{"compound": "α-cristobalite SiO₂(101) surface with 4.9 NH₂/nm²", "system": "band of the antisymmetric C-H stretch of CH3 bonded to N (the higher in wavenumber of 2 such; 2 modes per cell) at the reacting site after the step N-H* + Hf(NEtMe)4 → N-Hf(NEtMe)3* + HNEtMe, 1.6 nm² cell", "method": "DFT-PBEsol", "remark": "not checked against measurements; one of several forms of this termination; the product may have lower forms; rough, from few k-points", "IR band intensity per simulation cell (sum over both field directions parallel to the surface) [km/mol]": 30}
{"compound": "Si(001)-2x1 with a chemisorbed Cl layer", "system": "band of the antisymmetric Si-Cl stretch of Cl bonded to Si (2 modes per cell) at the reacting site after the step SiCl2(g) + Cl* → SiCl3* (at a surface Ge atom next to Ge), 2.4 nm² cell", "method": "r2SCAN+rVV10", "remark": "not checked against measurements; this method's intensities are noisy on Si and Ge, and weak ones by twofold or more; the product may have lower forms", "out-of-plane IR intensity per cell [km/mol]": 24}